{"formula": "rhombohedral CuAg2PCl6", "sg": "R3, no. 146", "xc": "LDA", "computed direct band gap [eV]": 1.359}